Simulation summary

r2SCAN predicts that the (100) tetragonal RuCuAl₄ surface [No. 97] (5.9 Å thick film) has a ⟨d_NN⟩ of 2.490 Å, a distance between the top and bottom atomic planes of the slab of 4.667 Å and a shortest interatomic contact of 2.467 Å. PBE predicts that the (112̄0) trigonal Ge₂SbAuTe₅ surface [No. 156] (4.3 Å thick film) has a ⟨d_NN⟩ of 2.723 Å, a distance between the top and bottom atomic planes of the slab of 2.291 Å and a shortest interatomic contact of 2.670 Å. PBEsol predicts that a thin (110)-oriented layer of BN (boron nitride) (≈8 Å thick, B → Al substitution at the outermost B sites) has a ⟨d_NN⟩ of 1.597 Å, a separation of the outermost nuclei along the surface normal of 6.930 Å and a substituent–host nearest-neighbor distance in the film of 1.805 Å. PBEsol gives the (100) orthorhombic ordered PtGe₀.₅Si₀.₅ surface [No. 31] (3.6 Å thick film) a ⟨d_NN⟩ of 2.436 Å, a distance between the top and bottom atomic planes of the slab of 2.970 Å and a shortest interatomic contact of 2.399 Å. PBEsol predicts that a sheet of BP has a ⟨d_NN⟩ of 1.848 Å, a separation of the outermost nuclei along the surface normal of 0.000 Å and a mean P–neighbor distance (3 nearest neighbors) of 1.848 Å. PBEsol gives the (110) zinc-blende gallium antimonide surface [No. 216] (6.5 Å thick film) a ⟨d_NN⟩ of 2.645 Å, a distance between the top and bottom atomic planes of the slab of 4.849 Å and a shortest interatomic contact of 2.638 Å. PBEsol predicts that the (112̄0) trigonal In₂GaSb₃ surface [No. 156] (6.8 Å thick film) has a ⟨d_NN⟩ of 2.735 Å, a distance between the top and bottom atomic planes of the slab of 5.198 Å and a shortest interatomic contact of 2.628 Å. PBE gives the (110) rock-salt titanium mononitride surface [No. 225] (6.0 Å thick film) a ⟨d_NN⟩ of 2.010 Å, a distance between the top and bottom atomic planes of the slab of 4.435 Å and a shortest interatomic contact of 1.977 Å. PBEsol predicts that a (001) slab of orthorhombic TiB (titanium monoboride) [No. 62] (9.1 Å thick film) has a ⟨d_NN⟩ of 2.014 Å, a distance between the top and bottom atomic planes of the slab of 7.962 Å and a shortest interatomic contact of 1.740 Å. PBE gives the (010) monoclinic InSn surface [No. 12] (8.5 Å thick film) a ⟨d_NN⟩ of 3.045 Å, a distance between the top and bottom atomic planes of the slab of 5.678 Å and a shortest interatomic contact of 2.984 Å. PBE predicts that the (112̄0) rhombohedral InGaPAs surface [No. 160] (10.4 Å thick film) has a ⟨d_NN⟩ of 2.443 Å, a distance between the top and bottom atomic planes of the slab of 8.825 Å and a shortest interatomic contact of 2.341 Å. PBE+D3(BJ) gives a sheet of MoReS4 [Pmmn] (4 layers) a ⟨d_NN⟩ of 2.386 Å, a separation of the outermost nuclei along the surface normal of 21.36 Å and a mean interlayer d-spacing of 6.023 Å. PBE predicts that the (010) orthorhombic Be₃ZnO₄ surface [No. 38] (6.8 Å thick film) has a ⟨d_NN⟩ of 1.540 Å, a distance between the top and bottom atomic planes of the slab of 6.518 Å and a shortest interatomic contact of 1.443 Å. PBEsol gives the (10-10) surface of Sn3STe2 [P-3m1] (3.7 Å film) a ⟨d_NN⟩ of 2.801 Å, a distance between the top and bottom atomic planes of the slab of 2.639 Å and a shortest interatomic contact of 2.706 Å. LDA gives the (112̄0) hexagonal SrLaGe₄ surface [No. 191] (4.4 Å thick film) a ⟨d_NN⟩ of 2.744 Å, a distance between the top and bottom atomic planes of the slab of 2.361 Å and a shortest interatomic contact of 2.507 Å. PBE gives a thin (101̄0)-oriented layer of MoC (molybdenum monocarbide) (≈10 Å thick, C → As substitution at the outermost C sites) a ⟨d_NN⟩ of 2.189 Å, a separation of the outermost nuclei along the surface normal of 10.71 Å and a substituent–host nearest-neighbor distance in the film of 2.663 Å. PBE gives the (001) monoclinic Al₄GeO₈ surface [No. 12] (15.2 Å thick film) a ⟨d_NN⟩ of 1.801 Å, a distance between the top and bottom atomic planes of the slab of 14.44 Å and a shortest interatomic contact of 1.726 Å. PBE gives a (100) slab of white tin (tin) (5.9 Å thick film) a ⟨d_NN⟩ of 2.958 Å, a distance between the top and bottom atomic planes of the slab of 2.681 Å and a shortest interatomic contact of 2.958 Å. LDA gives the (010) monoclinic Ti₆C₅N surface [No. 12] (9.0 Å thick film) a ⟨d_NN⟩ of 2.055 Å, a distance between the top and bottom atomic planes of the slab of 7.497 Å and a shortest interatomic contact of 1.976 Å. PBE predicts that the (110) surface of Ba3ZnP2S [P4/mmm] (13.2 Å film) has a ⟨d_NN⟩ of 2.725 Å, a distance between the top and bottom atomic planes of the slab of 9.995 Å and a shortest interatomic contact of 2.215 Å. PBE gives the (111) surface of delta′-LiAl3 [Pm-3m] (14.0 Å film) a ⟨d_NN⟩ of 2.815 Å, a distance between the top and bottom atomic planes of the slab of 11.99 Å and a shortest interatomic contact of 2.801 Å. PBE gives the (001) tetragonal IrPd₂NiGe₂ surface [No. 115] (6.4 Å thick film) a ⟨d_NN⟩ of 2.570 Å, a distance between the top and bottom atomic planes of the slab of 4.313 Å and a shortest interatomic contact of 2.517 Å. LDA predicts that the (010) orthorhombic ordered Mg₀.₂₅Zn₀.₇₅O surface [No. 38] (7.7 Å thick film) (remark: doubtful: the cell's symmetry or starting geometry may have kept it from a lower structure) has a ⟨d_NN⟩ of 1.870 Å, a distance between the top and bottom atomic planes of the slab of 6.798 Å and a shortest interatomic contact of 1.827 Å. PBEsol gives the (100) D023 zirconium trialuminide surface (4.0 Å thick film) a ⟨d_NN⟩ of 2.730 Å, a distance between the top and bottom atomic planes of the slab of 2.943 Å and a shortest interatomic contact of 2.607 Å.